Calculated properties

K2CaI2Br2 in Immm was studied in r²SCAN+rVV10, where its mean electron mass equals 0.56 electron masses.
Within r²SCAN+U, MnSO₄ in F4̄3m, #216 is found to have a mean electron mass of 0.67 electron masses.
SrMgCl₄ in I4₁/a, #88 was studied in r²SCAN+rVV10, where its mean electron mass equals 0.40 electron masses.
HgPoCl in C2/m, #12 was studied in r²SCAN+rVV10, where its mean electron mass equals 0.12 electron masses.
Cs₃LuSb₂O₆ in P3̄m1, #164 was studied in DFT (r2SCAN), where its mean electron mass equals 1.40 electron masses.
Rb₃Tl₃PtO₈ in R3̄m, #166 was studied in DFT (r2SCAN), where its mean electron mass equals 0.54 electron masses.
RbMnAsCl₆ in P312, #149 was studied in r²SCAN+U+rVV10, where its mean electron mass equals 2.10 electron masses.
Sr₂BiSbS₅ in Cmc2₁, #36 was studied in r²SCAN+rVV10, where its mean electron mass equals 0.39 electron masses.
Within r²SCAN+rVV10, TlLuS₂ in P6₃/mmc, #194 is found to have a mean electron mass of 0.44 electron masses.
Within DFT (r2SCAN), ThB₄O₈ in C2/c, #15 is found to have a mean electron mass of 7.20 electron masses.
Within r²SCAN+rVV10, LaHP₂O₇·3H₂O in Aea2, #41 is found to have a mean electron mass of 15.00 electron masses.
Within DFT (r2SCAN), KAlB₁₄ in Imma, #74 is found to have a mean electron mass of 0.51 electron masses.
Within r²SCAN+rVV10, BiIn₂Te₄ in P4/nnc, #126 is found to have a mean electron mass of 0.36 electron masses.
Within r²SCAN+rVV10, C₄H₁₄Cl₂N₂Pd in P2₁/c, #14 is found to have a mean electron mass of 5.40 electron masses.
Rb₈H₃Cl₄F in R3̄m, #166 was studied in r²SCAN+rVV10, where its mean electron mass equals 0.61 electron masses.
V₃TeI₄Cl₃ in Cm, #8 was studied in r²SCAN+U+rVV10, where its mean electron mass equals 4.10 electron masses.